Computed values

ordered Ga₀.₇₅Al₀.₂₅P [#121], vacant Al site (VAl) by r2SCAN with HSE06 band edges (remark: further charges may be stable) → number of unpaired electrons (q = +3) 0.00, number of unpaired electrons (q = +1) 0.00, number of unpaired electrons (q = -2) 1, number of unpaired electrons (q = -3) 0.00
YSc₃O₆ [#206], Mg substitutional on Y (MgY) by r2SCAN with HSE06 band edges → number of unpaired electrons (q = +1) 0.00, number of unpaired electrons (q = 0) 1, number of unpaired electrons (q = -1) 0.00
3C-carborundum, interstitial Mn (Mnᵢ) by r2SCAN with HSE06 band edges (remark: further charges may be stable) → number of unpaired electrons (q = +2) 5, number of unpaired electrons (q = +1) 0.00
stannic sulfite [#14], Sn interstitial (Snᵢ) by r2SCAN with HSE06 band edges (remark: further charges may be stable) → number of unpaired electrons (q = +4) 0.00, number of unpaired electrons (q = +3) 1, number of unpaired electrons (q = +2) 0.00, number of unpaired electrons (q = 0) 0.00
Lu₂ZrO₅ [#63], F substitutional on O (FO), on the 8f position with (x, y, z) = (0, 0.05, 0.62) by r2SCAN with HSE06 band edges → number of unpaired electrons (q = +1) 0.00, number of unpaired electrons (q = 0) 1, number of unpaired electrons (q = -1) 0.00
ordered MgTe₀.₂₅Se₀.₇₅ [#160], Mn substitutional on Mg (MnMg), 3a position with (x, y, z) = (0, 0, 0) by r2SCAN+rVV10 with HSE06 band edges → number of unpaired electrons (q = +1) 4, number of unpaired electrons (q = 0) 5
BaGeTeO₆ [#149], La substitutional on Ba (LaBa) by r2SCAN with HSE06 band edges → number of unpaired electrons (q = +1) 0.00, number of unpaired electrons (q = 0) 1, number of unpaired electrons (q = -1) 0.00
ordered Mg₀.₂Cd₀.₈S [#82], Ce substitutional on Cd (CeCd) by r2SCAN+rVV10 with HSE06 band edges (remark: further charges may be stable) → number of unpaired electrons (q = +2) 0.00, number of unpaired electrons (q = +1) 1
Na3DyCl6 [P21/c], O on Cl's site, site 4e at 0.25 0.69 0.42 by r2SCAN+rVV10 with HSE06 band edges → number of unpaired electrons (q = +2) 1, number of unpaired electrons (q = +1) 0.00, number of unpaired electrons (q = 0) 1, number of unpaired electrons (q = -1) 0.00
PdGeO₄ [#12], interstitial H (Hᵢ) by r2SCAN+rVV10 with HSE06 band edges (remark: further charges may be stable) → number of unpaired electrons (q = +1) 0.00, number of unpaired electrons (q = 0) 1
CuPt-ordered Ga₀.₅Al₀.₅As, As-on-Ga antisite defect (AsGa) by r2SCAN with HSE06 band edges → number of unpaired electrons (q = +2) 0.00, number of unpaired electrons (q = +1) 1, number of unpaired electrons (q = 0) 0.00
stannite-type CZSiS, vacant Zn site (VZn) by r2SCAN with HSE06 band edges (remark: further charges may be stable) → number of unpaired electrons (q = 0) 2, number of unpaired electrons (q = -2) 0.00
AgMg₂GaTe₄ [#121], Zn substitutional on Ga (ZnGa) by r2SCAN+rVV10 with HSE06 band edges → number of unpaired electrons (q = 0) 1, number of unpaired electrons (q = -1) 0.00
AgGaGeS4 [I-4], Ge vacancy by r2SCAN with HSE06 band edges → number of unpaired electrons (q = +2) 0.00, number of unpaired electrons (q = 0) 0.00, number of unpaired electrons (q = -2) 0.00, number of unpaired electrons (q = -3) 1, number of unpaired electrons (q = -4) 0.00
RbH₂I₃O₉ [#1], vacant Rb site (VRb), 1a position with (x, y, z) = (0, 0, 0) by r2SCAN with HSE06 band edges (remark: further charges may be stable) → number of unpaired electrons (q = 0) 1, number of unpaired electrons (q = -1) 0.00
aluminium thiophosphate [#112], Be substitutional on Al (BeAl) by r2SCAN+rVV10 with HSE06 band edges (remark: further charges may be stable) → number of unpaired electrons (q = 0) 1, number of unpaired electrons (q = -1) 0.00
KCuS [#62], Ba substitutional on K (BaK) by r2SCAN+rVV10 with HSE06 band edges → number of unpaired electrons (q = +1) 0.00, number of unpaired electrons (q = 0) 1
zinc carbodiimide [#122], Cr substitutional on Zn (CrZn) by r2SCAN with HSE06 band edges → number of unpaired electrons (q = +2) 2, number of unpaired electrons (q = +1) 3, number of unpaired electrons (q = 0) 4, number of unpaired electrons (q = -1) 5, number of unpaired electrons (q = -2) 4
Bi₆MgO₈(SO₄)₂ [#5], N substitutional on O (NO), on the 4c site with fractional coordinates (0.12, 0.68, 0.17) by r2SCAN with HSE06 band edges → number of unpaired electrons (q = +3) 0.00, number of unpaired electrons (q = +2) 1, number of unpaired electrons (q = +1) 0.00, number of unpaired electrons (q = -1) 0.00
Ba₃Zr₂O₇ [#139], Zr interstitial (Zrᵢ) by r2SCAN with HSE06 band edges (remark: further charges may be stable) → number of unpaired electrons (q = +4) 0.00, number of unpaired electrons (q = +3) 1
β-Cs₂I₄O₁₁, O interstitial (Oᵢ) by r2SCAN with HSE06 band edges → number of unpaired electrons (q = +2) 2, number of unpaired electrons (q = +1) 1, number of unpaired electrons (q = 0) 0.00, number of unpaired electrons (q = -2) 0.00
ordered ZnTe₀.₁₂₅Se₀.₈₇₅ [#216], Se-on-Zn antisite defect (SeZn), 16e site (0.13, 0.13, 0.13) by r2SCAN with HSE06 band edges → number of unpaired electrons (q = +2) 0.00, number of unpaired electrons (q = +1) 1, number of unpaired electrons (q = 0) 0.00, number of unpaired electrons (q = -1) 1, number of unpaired electrons (q = -2) 0.00
Ca₅ZnO₆ [#12], N substitutional on O (NO), crystallographic position 8j, x/a = 0.24, y/b = 0.34, z/c = 0.75 by r2SCAN with HSE06 band edges (remark: further charges may be stable) → number of unpaired electrons (q = +3) 0.00, number of unpaired electrons (q = 0) 1, number of unpaired electrons (q = -1) 0.00
Ag2InGaO4 [P-3m1], Ga vacancy by r2SCAN with HSE06 band edges (remark: further charges may be stable) → number of unpaired electrons (q = +1) 0.00, number of unpaired electrons (q = -1) 0.00, number of unpaired electrons (q = -2) 1, number of unpaired electrons (q = -3) 0.00
SrSi7P10 [P1], Li on Sr's site by r2SCAN with HSE06 band edges → number of unpaired electrons (q = +1) 0.00, number of unpaired electrons (q = 0) 1, number of unpaired electrons (q = -1) 0.00
wolframite-type magnesium molybdate, O interstitial (Oᵢ) by r2SCAN with HSE06 band edges → number of unpaired electrons (q = +2) 0.00, number of unpaired electrons (q = +1) 1, number of unpaired electrons (q = 0) 0.00, number of unpaired electrons (q = -2) 0.00
Mg2ZnSe2S [Cmc21], Al on Zn's site by r2SCAN with HSE06 band edges (remark: further charges may be stable) → number of unpaired electrons (q = +1) 0.00, number of unpaired electrons (q = 0) 1
Ba₃Al(BO₃)₃ [#148], O interstitial (Oᵢ) by r2SCAN with HSE06 band edges → number of unpaired electrons (q = +1) 1, number of unpaired electrons (q = 0) 0.00, number of unpaired electrons (q = -1) 1, number of unpaired electrons (q = -2) 0.00
La₃InO₆ [#36], vacant In site (VIn) by r2SCAN with HSE06 band edges (remark: further charges may be stable) → number of unpaired electrons (q = +2) 1, number of unpaired electrons (q = +1) 0.00, number of unpaired electrons (q = 0) 1, number of unpaired electrons (q = -1) 0.00, number of unpaired electrons (q = -3) 0.00
normal spinel dimagnesium titanate [#227], O interstitial (Oᵢ) by r2SCAN with HSE06 band edges → number of unpaired electrons (q = +2) 2, number of unpaired electrons (q = +1) 1, number of unpaired electrons (q = 0) 0.00, number of unpaired electrons (q = -1) 1, number of unpaired electrons (q = -2) 0.00
K₂ZnSb(SH)S₃ [#2], Cl substitutional on S (ClS), site multiplicity 2, Wyckoff letter i, coordinates 0.01, 0.8, 0.29 by r2SCAN with HSE06 band edges → number of unpaired electrons (q = +1) 0.00, number of unpaired electrons (q = 0) 1, number of unpaired electrons (q = -1) 0.00
As2SeS2 [P21/c], F on Se's site by r2SCAN+rVV10 with HSE06 band edges → number of unpaired electrons (q = +1) 0.00, number of unpaired electrons (q = 0) 1, number of unpaired electrons (q = -1) 0.00